HSE06 run on SrSc2O4 [Pnma], O vacancy, site 4c at 0.07 0.25 0.57 (remark: further charges may be stable) finished: (+/2+) level relative to the valence band maximum = 3.11 eV, (+/2+) level's depth below the conduction band minimum = 2.04 eV, (0/+) level relative to the valence band maximum = 4.11 eV, (0/+) level's depth below the conduction band minimum = 1.05 eV
r2SCAN run on SrPdP [P6_3/mmc], (10-10) facet, outermost layer P (out of PdP), subsurface Pd (out of PdP) and 2 Sr finished: workfunction = 4.77 eV
r2SCAN with HSE06 band edges run on lithium orthothioborate (Li3BS3) [Pnma], Cr_{Li} defect, position 8d, fractional coordinates 0.17, 0.51, 0.6, growth limit with the lowest E_form for this defect (remark: further charges may be stable) finished: charge-state +2 formation energy (E_F at the VB maximum) = -0.83 eV, charge-state +1 formation energy (E_F at the VB maximum) = 0.04 eV, charge-state 0 formation energy (E_F at the VB maximum) = 2.30 eV, charge-state -1 formation energy (E_F at the VB maximum) = 6.02 eV
r2SCAN run on CaZnSi [P63/mmc], (0001) surface, ending in half a plane of Ca over ZnSi finished: workfunction = 1.55 eV